Within r2SCAN, Zn2V3CoO8 [Cmc2_1, no. 36] is found to have a maximum local spin moment of 2.670 μ_B.